At the transition-state theory on optB88-vdW//r²SCAN+rVV10 level, the reaction MoO2Cl2 → MoO2Cl* + Cl* at a full inhibitor layer of hexafluoroacetylacetone (enol) (bound by Hhfac → C5HO2F6* + ½ H2; 2.8 per nm²), less one molecule per cell, on bare TiN(100) (1.78 nm² cell, gas at 10 Pa) (remark: not checked against measurements; its electronic state is in doubt; the product can fall back, so it assumes a further step that takes 1 s; with estimated vibrations) shows a log10 of net reaction events per site per second at 250 °C, disregarding competing reactions of -3.8, a log10 of net reaction events per site per second at 400 °C, disregarding competing reactions of -2.8 and a log10 of net reaction events per site per second at 550 °C, disregarding competing reactions of -2.2.
At the optB88-vdW//r²SCAN+rVV10 level, tricarbonyl(trimethylenemethane)ruthenium adsorbed on a full inhibitor layer of (dimethylamino)trimethylsilane (bound by SiMe3(NMe2) → SiC3H9* + C2H6N*; 1.2 per nm²) on W(110) with a (2×1) overlayer of 0.5 ML O in threefold hollow sites (supercell area of 1.70 nm²) (remark: not checked against measurements; the inhibitors move aside, over an unknown barrier) shows a molecular E_ads, negative for exothermic adsorption of -0.44 eV.
At the transition-state theory on rev-vdW-DF2//r²SCAN+rVV10 level, the reaction C-H* + RuO4 → C-(RuO4·H)* on α-cristobalite SiO2(101) with 4.9 OCH3 per nm² (1.63 nm² cell, gas at 10 Pa) (remark: this method missed its lab check on sticking probabilities) shows a log10 of net reaction events per site per second at 150 °C, disregarding competing reactions of -6.6, a log10 of net reaction events per site per second at 250 °C, disregarding competing reactions of -5.5, a log10 of net reaction events per site per second at 350 °C, disregarding competing reactions of -4.7 and a log10 of net reaction events per site per second at 450 °C, disregarding competing reactions of -5.1.
At the optB88-vdW//r²SCAN+rVV10 level, bis(cyclopentadienyl)nickel adsorbed on pristine Cu(111) (supercell area of 0.88 nm²) (remark: not checked against measurements) shows a molecular E_ads, negative for exothermic adsorption of -0.89 eV.
According to transition-state theory on rev-vdW-DF2//r²SCAN+rVV10, the reaction O-H* + HfCl4 → O-HfCl3* + HCl at a full inhibitor layer of butyltrihydroxysilane (bound by Si(nBu)(OH)3 + OH* → SiC4H11O3* + H2O; 4.2 per nm²) on amorphous HfO2 with 6.7 OH per nm² (1.19 nm² cell, gas at 10 Pa) (remark: not checked against measurements; an unconfirmed saddle; one patch of a glass that a learned potential made; other bonds change too; the reference layer relaxed to a lower form; with estimated vibrations) has a log10[k(250 °C)/s⁻¹] for the adsorbed precursor state reacting of 0.1.
According to rev-vdW-DF2//r²SCAN+rVV10, tetrakis(dimethylamido)hafnium adsorbed on a full inhibitor layer of aniline (bound by aniline → C6H6N* + ½ H2; 3.3 per nm²) on pristine Ru(10-10) (supercell area of 0.92 nm²) (remark: not checked against measurements; crowded by its periodic images; its electronic state is in doubt; r2SCAN+rVV10's magnetism here may be an artefact) has a molecular E_ads, negative for exothermic adsorption of -0.87 eV.